Crystal	Space group	System	Theory	Remark	Result
InGaZnO4	P2/m	vacancy of In next to a vacancy of O, Ga and Zn ordered in rows, charge -1, on the O site with 1 Zn at 1.98 Å and 3 In at 2.15 to 2.17 Å and the In site with 6 O at 2.15 to 2.21 Å, atom: In with 6 O at 2.06 to 2.32 Å, 3.2 Å from the defect	r²SCAN	-	ground-state Bader charge of In 1.94 e; defect-induced change in the Bader charge on indium 0.00 e
gaseous CH3NC(CH3)N(CH3)SiH2SiH3	-	-	ωB97X-D3(BJ)	-	molecular dipole moment 3.74 D
As DB (neighbors: 2 Ga, 1 In) with F added, close to the interface between Al2O3 and In0.5Ga0.5As(110)	-	0.6 Å into the In0.5Ga0.5As from interface 1, the upper (110) face of In0.5Ga0.5As against Al2O3	HISS	one site in one model; a metastable level in HSE06; a lower structure may be missing; the passivant doesn't stay bonded at the defect; the defect moves or rebonds away from this site; the same calculation in HSE06 missed its lab check	(0/-1) charge transition level above the VBM of In0.5Ga0.5As 0.09 eV; (-1/-2) charge transition level above the VBM of In0.5Ga0.5As 0.11 eV
TiN(111) surface with a full O monolayer at bulk-continuation N sites, one in three O present as O-H	-	trichloro(cyclopentadienyl)hafnium adsorbed, 0.93 nm² cell	r2SCAN+rVV10	-	adsorption-induced dipole moment per cell, positive if its positive end points away from the surface -0.03 e Å; ΔWF upon adsorption 0.06 eV; zero-point energy (ZPE) contribution to the adsorption energy 0.02 eV; harmonic entropy change of adsorption, ΔS_ads(250 °C, 1 bar) -190 J/(mol K)
hydrogen interstitial (H_i) in a-In-Ga-Zn-O with In:Ga:Zn = 3:2:1	-	charge -1, as a hydroxyl whose O is bonded to Ga at 2.02 Å, Zn at 2.19 Å, In at 2.34 Å, with the next O 2.28 Å from H	r²SCAN	a learned potential made the glass; this method's wavenumbers just missed their lab check	harmonic O-H stretching frequency 3618 1/cm; r(O–H) 0.973 Å; QB(H) 0.60 e
In-Ga-Zn oxide (amorphous, 3:1:2 metal atomic ratio)	-	O atom (bonded to 3 In and 1 Zn; 3.65 Å from the defect) at an O vacancy (charge +2; the missing O was bonded to 3 In and 1 Zn; nearest metals In at 2.4 Å, In at 2.4 Å, In at 2.4 Å, Zn at 2.9 Å and In at 3.2 Å)	r²SCAN	such values missed their lab check; a learned potential made the glass	¹⁷O C_Q 2.85 MHz; quadrupole asymmetry parameter η 0.88
c-Si	-	carbon–tellurium defect pair (C_i–Te_Si), charge +2, C1 symmetry, local vibrational mode: the highest of 5, mainly a stretch of Si-C	HSE06 at r2SCAN's lattice	-	harmonic vibrational frequency (64-site supercell, single k-point) 899 1/cm
unmodified WO3(001) in the monoclinic phase	-	ordered monolayer of the amine C6H7N (R-NH2 → RNH2*, R = phenyl), 3.69 molecules per nm², 2 per cell	BEEF-vdW on rev-vdW-DF2 geometries	not checked against measurements	monolayer formation energy per molecule from the uncoated substrate and the vapor (negative values favorable) -0.97 eV
gas-phase dissociation ZnEt(NCO) → Zn(NCO) + C2H5	-	-	CCSD(T)//ωB97X-D3(BJ)	not checked against measurements	ΔE_diss(0 K) 3.20 eV
gaseous Ni(PF3)4	-	name: tetrakis(trifluorophosphine)nickel	B2GP-PLYP-D3(BJ)//ωB97X-D3(BJ)	not checked against measurements	EA (adiabatic) 0.55 eV; vertical detachment energy (VDE) of the anion 3.44 eV
gas-phase dissociation MoF5(NHtBu) → MoF5 + NHtBu	-	-	r2SCAN-D4//ωB97X-D3(BJ)	not checked against measurements	ΔE_diss(0 K) 2.38 eV
gas-phase dissociative electron attachment e⁻ + Ga(NMe2) → Ga + NMe2⁻	-	-	B2GP-PLYP-D3(BJ)//ωB97X-D3(BJ)	not checked against measurements	thermodynamic energy threshold E_thr at 0 K 2.74 eV
TaSi2	P6222	cobalt at the tantalum position (Co_Ta)	r²SCAN	-	q_Bader(Co) 0.03 e; local magnetic moment on Co 1.13 μ_B; defect relaxation volume -5.9 Å^3; nearest Co–Si separation 2.52 Å; nearest Co–Ta separation 3.24 Å
neutral Xe atom interacting with a neutral Pb atom in vacuum	-	lowest electronic state found, relative to the separate atoms	scalar-relativistic PBE0	not checked against measurements; lacks spin-orbit coupling, which matters here	pair potential V(r) at r = 1.2 Å 169.6 eV; pair potential V(r) at r = 1.3 Å 115.2 eV; pair potential V(r) at r = 1.4 Å 79.65 eV; pair potential V(r) at r = 1.5 Å 55.79 eV; pair potential V(r) at r = 1.6 Å 39.41 eV; pair potential V(r) at r = 1.8 Å 19.88 eV
bixbyite In2O3	-	gallium–carbon defect pair (Ga_In–C_O), charge +2, on the In site with 6 O at 2.13 to 2.23 Å, atom: Ga with 3 O at 1.87 to 1.89 Å and 1 C at 1.90 Å, part of the defect	r2SCAN ΔSCF	such values missed their lab check, which had only other elements	initial-state contribution to the Ga 2p core-level shift relative to substitutional Ga on the In site in charge state 0 1.29 eV
Re on Pt's site in free-standing monolayer 1T-PtSe2	-	-	HSE06	a charge is only barely stable; such values missed their lab check	(−/0) level relative to the valence band maximum 1.92 eV; (−/0) level's depth below the conduction band minimum 0.06 eV; vacuum-aligned ε(0/-1) -4.21 eV
one Ta atom on a free-standing 1H-NbS2 monolayer with a top-bottom S vacancy pair at the closest possible separation	-	-	rev-vdW-DF2	not checked against measurements; a trap on the path costs more to leave	barrier to cross the sheet from its landing position 1.34 eV
NO/SiO2 (single molecule on a pristine free-standing hexagonal bilayer)	-	in its physisorption well on the way out	rev-vdW-DF2 on r2SCAN+rVV10 geometries	-	total spin magnetic moment 1 μ_B
CdI2-type PdTe2	-	r2SCAN structure	r²SCAN	without dispersion, so weakly bound layers or chains may lie too far apart	resistivity–mean free path product for transport along a, constant-λ approximation 13.4 ×10⁻¹⁶ Ω m²; (ρ₀λ)_c, constant mean free path 15.5 ×10⁻¹⁶ Ω m²; ρλ product (constant mean free path, from the direction-averaged conductivity) 14.0 ×10⁻¹⁶ Ω m²
Mo4 cluster on Ta(110)	-	lowest flat-lying form	r2SCAN+rVV10	-	minimum Mo-Mo interatomic distance in the cluster 2.51 Å; d_min to surface Ta 2.55 Å; total Bader charge of the cluster -1.20 e; net spin magnetization of the cluster by Hirshfeld partitioning 0.0 μ_B; energy to detach the cluster from the support with its shape held frozen (positive if bound) 14.76 eV
clean Si(001)-(2×1) surface with a nearby P atom in the nearest equivalent top site without a bond to the reaction site	-	reaction Si2H6(g) → Si2H5* + H* (dissociative adsorption) at the two atoms of one dimer (bare Si and bare Si), 2.36 nm² cell	r2SCAN+rVV10	not checked against measurements	E_ads before reaction (negative = bound) -0.65 eV; reaction energy relative to the separated reactants -2.61 eV
the gas-phase dissociative electron attachment e⁻ + AlMe2(NH2) → AlMe2 + NH2⁻	-	-	B2GP-PLYP-D3(BJ)//ωB97X-D3(BJ)	not checked against measurements	thermodynamic energy threshold E_thr at 0 K 4.01 eV
C atom adsorbed on Ir(111) at a C precoverage of 3.9 nm⁻²	-	1.03 nm² cell	rev-vdW-DF2	the search may have missed a lower arrangement of the layer	total net Bader charge summed over the adsorbate atoms -0.42 e; change in surface work function after adsorption 0.07 eV; maximum harmonic vibrational wavenumber of the adsorbate 600 1/cm
a free-standing (011) film of 8 cation layers cut from polar orthorhombic (Pca21) Hf0.5Zr0.5O2	-	polar axis c, Hf and Zr in alternate planes, with 1 × (O replaced by NH) on each face per 37 Å² cell, faces named by its polarization as cut	r2SCAN on r2SCAN+rVV10 geometries	not checked against measurements	energy of the parent bulk crystal relative to the bulk monoclinic (P21/c) phase 54.6 meV per cation